Relaxed structures from a DFT study of interstitial O near the interface of amorphous La2O3 on amorphous SiO2

They can include metastable forms and reference structures, such as a clean host or a free molecule. Learned potentials proposed many of the starting structures, and made any amorphous part.

A periodic cell (La72O249Si70, charge +1, net moment 1 μB), relaxed in HSE06:
391
Lattice="11 11 0 -11 11 0 0 0 26.0342" pbc="T T T"
La -6.039 10.441 0.021
La 4.879 10.48 0.05
Si 1.336 3.888 0.079
Si 1.379 14.845 0.081
O 5.656 8.134 0.239
O -5.327 8.112 0.257
O 0.953 8.225 0.267
O 0.953 19.145 0.312
La -9.644 11.834 0.445
O 7.399 10.878 0.542
La 1.323 11.827 0.488
O -3.583 10.748 0.57
La -2.272 3.039 0.797
O 2.723 3.361 0.818
O 9.963 11.442 0.823
La -2.252 13.955 0.801
O 0.122 3.248 0.937
La -0.637 6.5 0.895
O -1.037 11.407 0.854
O 0.12 14.215 0.881
O 2.738 14.32 0.866
La -0.67 17.414 0.923
O -7.919 10.445 1.038
O 2.996 10.379 1.109
La 2.83 7.245 1.382
La 2.797 17.992 1.381
O 6.159 14.342 1.54
O -5.056 14.403 1.591
O -2.149 5.033 2.211
O -2.165 15.885 2.218
La 7.282 9.06 2.392
O -5.572 10.662 2.442
O 5.375 10.652 2.385
O -1.556 19.11 2.521
O 0.977 6.261 2.56
O -1.45 8.426 2.633
La -3.743 9.074 2.582
O 0.931 17.093 2.592
La -4.463 16.439 2.747
La -4.507 5.399 2.793
O 4.181 5.911 2.888
O -9.695 11.728 2.892
O 1.27 11.872 2.948
O -2.511 12.998 2.871
O 8.638 13.103 2.909
O 4.121 16.735 2.937
La 2.807 4.083 3.216
La -0.946 11.004 3.322
La 10.099 11.106 3.292
La 2.735 14.863 3.349
O -8.275 8.279 3.379
O 2.766 8.401 3.429
La -7.785 10.525 3.381
La 6.365 12.605 3.372
La -4.782 12.727 3.376
La 3.191 10.689 3.471
O -4.639 7.548 4.05
O 6.436 7.569 3.96
O 4.041 13.182 4.059
La -1.294 3.981 4.201
O 7.918 10.323 4.234
O -7.235 13.246 4.152
La 0.143 18.515 4.247
La 0.222 7.624 4.255
La -1.408 14.887 4.261
O -3.047 10.191 4.528
O -4.104 15.149 4.508
O -4.05 4.197 4.553
O 1.09 3.879 4.729
La 4.078 7.238 4.943
O 0.973 14.67 4.861
O -0.63 1.736 4.994
La -7.018 7.16 4.976
O 0.341 9.858 4.997
O -0.919 12.643 5.048
O 0.015 20.7 5.022
La 1.623 1.698 5.456
O 3.661 5.028 5.587
O 3.57 15.942 5.595
O -1.052 16.793 5.638
O -0.968 5.837 5.66
O -4.724 12.548 5.662
La 1.226 12.48 5.719
O 6.463 12.591 5.66
La 7.512 8.529 5.936
O -8.032 10.635 5.883
O 1.838 7.386 6.103
O 3.036 10.724 6.097
O 1.756 18.395 6.146
La -3.592 8.465 6.159
La 5.386 14.534 6.178
La -5.607 14.643 6.249
La 8.584 12.046 6.286
La -2.664 11.976 6.379
O 5.377 8.223 6.747
La 1.52 5.149 6.755
La 1.461 16.105 6.761
O -5.779 8.163 6.888
La 1.204 20.553 7.048
La 1.44 9.432 7.112
O 7.391 10.375 7.392
O 1.633 2.717 7.575
O -2.182 3.049 7.592
O -3.644 10.296 7.618
La -6.192 10.535 7.623
O 1.585 13.729 7.638
O -2.3 14.07 7.573
La 4.974 10.475 7.705
La -2.102 5.591 7.835
O -0.303 11.255 7.825
La -2.16 16.626 7.846
O -2.198 18.939 7.808
O -2.147 7.906 7.922
O 10.384 11.195 7.885
O -4.704 4.95 8.019
O -4.699 16.015 8.054
O -5.91 13.039 8.266
O 5.103 12.979 8.28
O 0.001 5.157 8.596
O -8.225 10.222 8.646
O -0.046 16.119 8.599
O 3.114 9.399 8.704
O 2.961 16.255 8.837
O 2.971 5.309 8.863
La -0.344 2.506 8.97
La -6.155 6.717 9.03
La -0.387 13.607 9.007
La 4.904 6.904 9.056
La 8.863 9.888 9.111
La -1.669 9.878 9.162
La 7.071 13.96 9.25
La -7.786 13.84 9.344
La 3.214 13.802 9.309
La -3.947 13.982 9.284
O 5.887 9.094 9.63
O -5.9 9.12 9.789
O 0.361 19.937 9.768
O -2.117 12.358 10.05
O -2.516 4.626 10.139
O 8.816 12.36 10.066
O -2.509 15.62 10.15
La 1.283 5.825 10.422
O 0.23 8.912 10.534
La 1.279 16.76 10.462
O -0.134 18.997 10.533
O 1.17 3.501 10.641
O 1.143 14.471 10.657
La -7.991 9.853 10.823
O 2.575 12.082 10.807
La 2.534 9.707 10.895
O -8.263 12.179 10.973
O -4.913 6.557 11.108
O 3.253 7.297 11.088
O 3.164 18.193 11.068
O 6.095 6.595 11.194
O -2.512 9.818 11.396
O 8.574 9.792 11.55
O 4.126 14.738 11.474
O -6.847 14.788 11.515
La -4.6 8.822 11.642
O -4.469 13.415 11.581
O 6.52 13.386 11.554
La 6.373 8.863 11.76
La -2.998 5.339 12.135
La -2.468 12.162 12.233
La 8.546 12.184 12.248
La -2.987 16.342 12.158
O 4.72 10.445 12.41
O -6.044 10.547 12.39
Si 5.35 14.132 12.371
Si -5.628 14.172 12.408
La 2.002 13.473 12.506
La 2.011 2.547 12.553
O -0.362 6.287 12.592
La -0.756 8.773 12.653
La 4.243 17.083 12.745
O -0.427 17.259 12.684
La 4.265 6.102 12.769
La -0.885 19.75 12.944
O 0.009 1.431 13.02
O -9.539 9.629 12.998
O 1.9 5.056 13.072
O 1.475 9.657 13.145
O 0.027 12.439 13.067
O 1.863 16.006 13.086
O -5.025 15.44 13.195
O 5.94 15.407 13.158
O -2.164 3.363 13.265
O -2.847 7.614 13.341
O 4.575 13.018 13.324
O -2.175 14.354 13.271
O -6.393 13.075 13.384
O -2.873 18.59 13.467
Si 4.673 11.414 13.671
Si -6.243 11.469 13.675
Si 0.559 5.646 13.762
O -5.342 7.699 13.84
Si 0.533 16.587 13.804
O 5.628 7.678 13.978
O -1.513 10.684 14.016
O 9.485 10.718 14.114
O -7.696 11.151 14.33
Si -8.969 10.14 14.41
Si -0.378 0.801 14.47
O 3.27 11.209 14.469
Si -0.419 11.766 14.483
O -0.242 4.527 14.636
Si -3.906 7.744 14.573
Si 2.01 10.175 14.561
O 6.039 11.258 14.571
Si -1.521 3.513 14.727
Si 7.059 7.728 14.696
O -4.943 11.334 14.656
Si -1.554 14.479 14.745
O -0.249 15.464 14.689
O 0.976 6.837 14.842
O 0.959 17.793 14.872
O -10.107 11.045 15.177
O -0.984 2.083 15.309
O -8.471 8.844 15.264
O 0.831 11.058 15.278
O -1.082 13.026 15.32
O 3.508 6.3 15.405
O 2.533 8.876 15.392
O -3.7 9.132 15.397
O 3.522 17.296 15.384
O 7.327 9.143 15.46
O -2.689 4.11 15.7
O -3.611 6.57 15.66
Si 2.232 7.333 15.726
O -2.71 15.114 15.712
Si 2.241 18.324 15.698
O -3.612 17.589 15.8
Si -4.318 10.516 15.918
Si 6.664 10.538 15.897
O -5.349 15.726 16.21
O 5.658 15.73 16.188
Si -3.751 5.136 16.364
Si -3.761 16.116 16.422
Si 4.235 5.385 16.597
O 7.76 11.482 16.628
Si 4.238 16.378 16.583
O -3.191 11.389 16.689
O -5.544 10.251 16.936
O 5.444 10.276 16.92
O 3.125 4.269 16.97
O 3.118 15.269 16.955
O 2.072 7.286 17.338
O 2.093 18.327 17.31
O 0.973 2.872 17.735
O 0.963 13.863 17.749
O 4.475 6.405 17.828
O 4.472 17.396 17.817
O -3.385 5.184 17.954
Si -2.717 12.135 18.038
Si 8.259 12.178 17.997
O -3.401 16.134 18.012
O -1.132 1.35 18.088
O -1.111 12.314 18.148
Si 2.385 3.505 18.188
O -3.429 13.578 18.203
O 7.557 13.62 18.203
Si 2.381 14.502 18.177
Si 3.323 7.414 18.38
Si 3.327 18.409 18.376
O -7.096 8.887 18.512
O 3.897 8.898 18.49
Si -5.825 9.863 18.469
Si 5.172 9.869 18.452
O -7.602 13.336 18.635
O 3.405 13.341 18.62
Si -0.256 2.547 18.743
Si -0.244 13.528 18.784
O -1.228 3.84 18.891
Si -2.846 3.97 18.884
Si -2.856 14.915 18.928
O -1.237 14.805 18.95
O -4.496 9.134 19.085
O 6.499 9.138 19.073
O -6.193 11.193 19.311
O 4.825 11.203 19.293
O -3.17 11.327 19.347
O 7.835 11.323 19.282
O 1.98 4.508 19.401
O 1.976 15.507 19.388
O 2.863 6.925 19.819
Si -7.256 12.287 19.811
Si 3.763 12.295 19.794
O 2.853 17.91 19.808
Si -3.401 9.897 20.012
Si 7.601 9.912 19.986
O 0.339 2.159 20.205
O -1.948 9.206 20.217
O 9.047 9.213 20.217
O 0.379 13.16 20.241
O -8.598 11.533 20.298
O 2.432 11.526 20.283
O -3.341 4.114 20.413
Si 2.526 5.524 20.53
O -3.375 15.03 20.454
Si 2.499 16.517 20.531
O -6.622 13.166 21.018
O 4.402 13.174 20.997
O 3.873 4.831 21.079
Si -9.93 12.012 21.096
Si 1.113 11.995 21.106
O 3.821 15.816 21.124
O 0.335 8.202 21.162
O 0.053 10.793 21.184
O 0.344 19.223 21.182
O 0.013 21.81 21.198
Si -0.738 9.4 21.301
Si -0.752 20.401 21.314
O -4.148 10.124 21.417
O 6.867 10.176 21.391
O 1.514 5.942 21.732
O 1.468 16.936 21.715
Si -6.618 14.533 21.872
Si 4.405 14.526 21.875
Si -3.532 3.851 21.988
Si -3.562 14.817 22.036
Si 1.358 7.503 22.209
O 2.873 8.13 22.19
Si 1.342 18.488 22.229
O 2.874 19.076 22.224
O 5.889 14.88 22.347
O -5.142 14.835 22.412
O 1.666 12.52 22.536
O -9.407 12.568 22.524
O 8.029 13.402 22.477
O -2.992 13.385 22.562
O -1.453 9.385 22.736
O -1.464 20.348 22.749
O -2.849 5.025 22.84
Si -4.677 10.07 22.903
Si 6.319 10.131 22.873
O -2.897 16.027 22.855
O 4.761 9.739 23.034
O -6.23 9.671 23.097
O 3.549 14.281 23.23
O -7.546 14.362 23.188
Si -7.125 8.352 23.442
Si 3.88 8.422 23.399
O -4.604 11.522 23.61
O 6.404 11.584 23.572
O 0.842 7.811 23.704
O 7.156 9.058 23.739
O 0.826 18.765 23.731
O -6.089 7.178 23.812
O 4.912 7.247 23.774
O -3.811 9.013 23.759
Si 2.491 13.143 23.792
Si -8.577 13.209 23.767
Si -2.226 8.697 23.944
Si -3.452 12.642 23.938
Si 7.576 12.691 23.874
O -1.978 7.126 24.043
Si -2.272 19.712 23.963
O -2.067 18.136 24.113
Si -2.681 5.684 24.304
Si -2.752 16.677 24.328
O -2.193 11.865 24.614
O 8.827 11.904 24.556
O 1.327 2.985 24.694
O 0.962 10.383 24.721
O 1.397 13.937 24.702
O -7.961 8.655 24.805
O 3.047 8.735 24.767
O -10.039 10.315 24.767
O -7.652 12.35 24.769
O 3.393 12.283 24.823
Si 1.344 8.868 24.888
O 7.001 13.739 24.925
Si 1.341 19.798 24.938
O -4.12 5.981 25.025
O -4.054 13.652 25.013
O -4.213 16.938 25.03
O -1.78 4.912 25.347
Si -5.478 6.839 25.304
Si 5.461 6.867 25.278
O -1.766 9.311 25.36
O 9.17 9.357 25.37
O -1.864 15.883 25.363
La 4.89 14.514 25.741
La -6.171 14.577 25.684
Si -2.146 10.809 25.896
Si 8.841 10.883 25.861
O 1.371 16.418 25.944
O 1.317 5.463 25.959
O 4.427 5.848 25.965
O 4.546 16.774 26.018

A periodic cell (La72O249Si70), relaxed in HSE06:
391
Lattice="11 11 0 -11 11 0 0 0 26.0342" pbc="T T T"
La 4.932 10.441 0.046
Si 1.346 3.863 0.098
La -6.085 10.45 0.083
Si 1.329 14.895 0.106
O -5.361 8.115 0.252
O 5.665 8.105 0.256
O 0.955 8.17 0.314
O 0.935 19.211 0.274
La -9.677 11.825 0.475
La 1.335 11.849 0.458
O -3.599 10.816 0.585
O 7.401 10.767 0.564
La -2.281 2.992 0.803
O -1.039 11.426 0.842
O 9.952 11.413 0.836
La -2.294 14.024 0.818
O 0.095 3.212 0.889
O 2.711 3.341 0.877
O 0.095 14.242 0.923
O 2.703 14.36 0.86
La -0.692 6.476 0.952
La -0.671 17.506 0.953
O -7.983 10.398 1.088
O 3.051 10.452 1.055
La 2.785 7.009 1.39
La 2.796 18.17 1.39
O -4.909 14.322 1.578
O 5.953 14.366 1.616
O -2.202 4.947 2.221
O -2.195 16.008 2.225
O -5.605 10.634 2.447
O 5.403 10.64 2.444
La -3.721 9.06 2.536
La 7.251 9.059 2.546
O 0.887 6.136 2.62
O -1.492 8.252 2.59
O 0.911 17.23 2.61
O -1.454 19.423 2.641
La -4.512 5.407 2.822
La -4.521 16.359 2.833
O 4.117 5.758 2.926
O 1.276 11.784 2.889
O -9.759 11.855 2.919
O 8.506 13.017 2.856
O -2.409 13.057 2.897
O 4.155 16.904 2.9
La 10.038 11.033 3.299
La -0.916 11.086 3.306
La 2.816 15.03 3.288
La 2.76 3.877 3.354
O 2.716 8.29 3.383
O -8.317 8.364 3.417
La 3.18 10.559 3.41
La 6.262 12.671 3.437
La -7.83 10.662 3.465
La -4.672 12.616 3.461
O 6.387 7.519 4.035
O -4.571 7.551 4.052
O -7.017 13.162 4.085
La -1.367 3.937 4.239
O 3.792 13.218 4.216
La -1.291 14.967 4.222
La 0.19 7.575 4.286
La 0.255 18.665 4.302
O -3.041 10.285 4.394
O 7.922 10.241 4.453
O 6.854 15.072 4.533
O -4.091 15.051 4.553
O 0.997 3.682 4.85
O 1.075 14.798 4.763
O -0.901 1.701 5.009
La 3.995 7.188 4.982
La -6.96 7.287 4.984
O 0.26 9.819 5.024
O -0.729 12.728 5.014
O 0.33 20.927 5.066
La 1.493 12.645 5.527
O 3.609 4.954 5.59
O -1.059 5.814 5.627
O 3.654 16.052 5.562
O -0.981 16.829 5.629
La 1.22 1.518 5.683
O 6.279 12.49 5.729
O -4.689 12.427 5.795
O -7.803 10.52 5.904
O 3.115 10.534 5.896
La -3.522 8.497 6.122
La 7.417 8.479 6.104
O 1.795 7.413 6.166
O 1.827 18.469 6.174
La -5.63 14.546 6.261
La 5.318 14.559 6.266
La -2.472 12.003 6.372
La 8.411 11.99 6.402
La 1.515 5.101 6.808
La 1.541 16.163 6.782
O -5.667 8.188 6.857
O 5.258 8.151 6.86
La 1.383 9.602 7.045
La -9.544 9.587 7.148
La -6.009 10.67 7.531
O 1.553 2.714 7.619
O -2.288 3.059 7.578
O -3.521 10.331 7.585
O 7.414 10.292 7.636
O 1.651 13.727 7.553
O -2.248 14.062 7.56
La 4.907 10.531 7.653
O 10.584 11.311 7.734
La -2.155 5.577 7.841
O -0.408 11.249 7.787
La -2.117 16.592 7.82
O -2.165 18.899 7.828
O -2.167 7.879 7.909
O -4.677 4.946 8.018
O -4.654 15.976 7.989
O 5.097 12.992 8.303
O -5.884 13.075 8.291
O -0.043 5.092 8.61
O -0.021 16.056 8.569
O 2.823 10.714 8.707
O -8.054 10.841 8.683
O 2.914 16.523 8.732
O 2.921 5.402 8.768
La -0.419 2.623 9.024
La -6.129 6.73 9.014
La 4.853 6.687 9.023
La -0.354 13.618 8.966
La 9.333 9.809 9.105
La -1.654 9.845 9.159
La -3.923 13.975 9.281
La 7.026 13.959 9.293
La -7.897 13.335 9.377
La 3.092 13.266 9.388
O 0.734 20.038 9.593
O 5.018 9.065 9.729
O -5.934 9.086 9.753
O 8.868 12.327 10.032
O -2.086 12.384 10.042
O -2.504 15.63 10.134
O -2.483 4.561 10.158
La 1.324 5.741 10.439
La 1.319 16.809 10.401
O 0.277 8.888 10.469
O -0.02 19.138 10.451
O 1.211 14.417 10.629
O 1.197 3.404 10.667
La 2.71 9.721 10.836
La -8.049 9.793 10.776
O -4.85 6.55 11.101
O 6.11 6.584 11.115
O 3.179 7.152 11.09
O 3.235 18.174 11.092
O -8.296 12.045 11.224
O 2.617 12.005 11.221
O -2.505 9.804 11.371
O 8.524 9.759 11.383
O -6.869 14.694 11.44
O 4.134 14.651 11.402
O -4.48 13.341 11.547
La -4.607 8.814 11.621
La 6.323 8.848 11.598
O 6.493 13.268 11.554
La -2.973 5.338 12.145
La -2.977 16.35 12.139
La -2.453 12.141 12.208
La 8.527 12.121 12.204
Si -5.647 14.116 12.347
Si 5.337 14.078 12.336
O -6.073 10.483 12.401
O 4.841 10.456 12.44
O -0.346 6.255 12.607
La -0.684 8.76 12.582
La 1.968 13.57 12.627
La 1.994 2.541 12.653
La 4.283 17.061 12.732
O -0.443 17.233 12.681
La -0.815 19.706 12.726
La 4.267 6.068 12.754
O -0.021 1.41 12.995
O -9.511 9.594 12.992
O -0.009 12.44 13.031
O 1.919 5.034 13.102
O 1.553 9.611 13.095
O -5.039 15.403 13.111
O 5.959 15.368 13.083
O 1.891 16.069 13.067
O -2.195 3.321 13.249
O -2.179 14.352 13.241
O -2.798 7.617 13.329
O -6.383 13.045 13.376
O 4.573 13.033 13.372
O -2.85 18.627 13.38
Si -6.258 11.434 13.663
Si 4.713 11.427 13.693
Si 0.563 5.605 13.779
O -5.294 7.661 13.841
Si 0.541 16.591 13.791
O 5.651 7.703 13.853
O -1.487 10.636 13.988
O 9.489 10.636 14.02
Si -0.408 0.736 14.422
Si -8.968 10.12 14.403
O -7.694 11.136 14.366
Si -0.415 11.74 14.442
Si 2.045 10.147 14.517
O 3.328 11.147 14.493
O -0.231 4.439 14.605
Si -3.853 7.733 14.561
Si 7.076 7.753 14.596
O -4.942 11.3 14.634
O 6.07 11.318 14.619
O -0.193 15.398 14.633
Si -1.535 3.449 14.702
Si -1.536 14.455 14.705
O 0.967 6.769 14.89
O 0.947 17.765 14.893
O -10.124 11.022 15.149
O 0.865 11.057 15.208
O -1.034 2.004 15.281
O -8.475 8.827 15.27
O -1.089 12.996 15.288
O 3.53 6.302 15.403
O 2.499 8.848 15.395
O -3.67 9.117 15.4
O 7.295 9.132 15.433
O 3.525 17.285 15.38
O -3.543 6.554 15.648
O -2.67 4.08 15.699
Si 2.23 7.306 15.737
O -2.673 15.12 15.68
O -3.621 17.575 15.68
Si 2.238 18.308 15.694
Si -4.305 10.502 15.896
Si 6.679 10.536 15.906
O -5.334 15.719 16.18
O 5.685 15.748 16.172
Si -3.716 5.126 16.358
Si -3.742 16.126 16.36
Si 4.252 5.375 16.586
Si 4.263 16.385 16.575
O -3.19 11.401 16.659
O 7.805 11.425 16.667
O -5.518 10.23 16.93
O 5.458 10.291 16.936
O 3.135 4.26 16.954
O 3.162 15.262 16.963
O 2.102 18.314 17.308
O 2.092 7.255 17.352
O 0.976 2.871 17.745
O 0.992 13.863 17.724
O 4.495 6.376 17.833
O 4.494 17.409 17.806
O -3.367 5.167 17.957
Si -2.709 12.148 18.003
Si 8.278 12.162 18.02
O -3.381 16.157 17.955
O -1.113 1.336 18.133
O -1.101 12.326 18.107
Si 2.39 3.514 18.182
O -3.414 13.594 18.176
O 7.575 13.608 18.195
Si 2.402 14.503 18.175
Si 3.347 7.39 18.386
Si 3.342 18.416 18.362
O -7.087 8.896 18.506
O 3.916 8.877 18.482
Si -5.811 9.865 18.463
Si 5.175 9.868 18.458
O 3.408 13.336 18.641
O -7.593 13.354 18.644
Si -0.234 13.539 18.741
Si -0.241 2.544 18.771
O -1.223 3.829 18.926
Si -2.842 3.953 18.896
O -1.213 14.828 18.88
Si -2.833 14.941 18.877
O -4.493 9.143 19.112
O 6.507 9.145 19.079
O -6.177 11.208 19.285
O 4.802 11.185 19.32
O -3.15 11.335 19.313
O 7.826 11.347 19.326
O 1.979 4.532 19.381
O 1.979 15.514 19.376
O 2.9 6.919 19.836
Si -7.235 12.294 19.805
Si 3.75 12.288 19.818
O 2.867 17.921 19.795
Si -3.394 9.927 20.017
Si 7.597 9.921 20.002
O 0.377 2.172 20.23
O -1.95 9.221 20.242
O 9.052 9.233 20.214
O 0.361 13.172 20.21
O -8.571 11.532 20.296
O 2.411 11.537 20.315
O -3.351 4.078 20.428
O -3.318 15.064 20.415
Si 2.514 5.524 20.535
Si 2.515 16.527 20.511
O -6.591 13.159 21.015
O 4.389 13.169 21.021
O 3.828 4.802 21.117
Si -9.893 12.014 21.109
Si 1.081 12.026 21.111
O 3.851 15.827 21.076
O 0.341 8.232 21.195
O 0.022 10.824 21.211
O 0.335 19.224 21.162
O 0.044 21.816 21.195
Si -0.747 9.418 21.332
Si -0.742 20.419 21.305
O -4.128 10.201 21.419
O 6.852 10.155 21.407
O 1.481 5.947 21.718
O 1.493 16.95 21.703
Si -6.589 14.521 21.88
Si 4.389 14.541 21.869
Si -3.549 3.839 22.009
Si -3.522 14.827 21.995
Si 1.344 7.498 22.236
O 2.868 8.101 22.224
Si 1.349 18.505 22.205
O 2.87 19.116 22.192
O -5.103 14.875 22.343
O 5.871 14.87 22.369
O -9.349 12.556 22.537
O 1.603 12.588 22.537
O -2.981 13.378 22.509
O 8.003 13.396 22.531
O -1.46 20.39 22.737
O -1.459 9.38 22.767
O -2.838 16.001 22.847
O -2.875 5.025 22.853
Si -4.692 10.13 22.895
Si 6.312 10.102 22.891
O -6.246 9.723 23.04
O 4.76 9.697 23.076
O -7.454 14.302 23.232
O 3.484 14.361 23.199
Si -7.129 8.407 23.408
Si 3.873 8.379 23.437
O -4.624 11.578 23.61
O 6.38 11.556 23.593
O 0.833 7.772 23.738
O 7.173 9.042 23.748
O 0.832 18.796 23.703
O -6.094 7.234 23.782
O 4.905 7.202 23.803
O -3.842 9.064 23.757
Si -8.525 13.177 23.797
Si 2.436 13.225 23.782
Si -3.444 12.677 23.909
Si 7.541 12.667 23.917
Si -2.248 19.706 23.939
Si -2.267 8.717 23.967
O -2.018 18.133 24.026
O -2.058 7.142 24.075
Si -2.739 5.687 24.323
Si -2.697 16.683 24.308
O -2.202 11.88 24.596
O 8.79 11.874 24.596
O 1.383 2.98 24.701
O -10.048 10.364 24.72
O 1.348 14.017 24.703
O -7.967 8.712 24.772
O 3.042 8.684 24.803
O 0.956 10.332 24.757
O -7.63 12.313 24.827
O 3.349 12.362 24.791
Si 1.342 8.819 24.938
Si 1.333 19.849 24.896
O -4.199 5.952 25.022
O -4.017 13.729 24.956
O 6.951 13.689 24.986
O -4.149 16.968 25.007
Si 5.501 6.837 25.295
Si -5.539 6.852 25.285
O -1.846 4.916 25.371
O -1.817 9.333 25.384
O 9.207 9.319 25.357
O -1.802 15.93 25.37
La 4.824 14.548 25.73
La -6.142 14.508 25.759
Si -2.166 10.849 25.896
Si 8.836 10.825 25.884
O 1.328 5.439 25.987
O 4.509 5.778 25.995
O 1.313 16.472 26.006
O 4.436 16.817 25.964
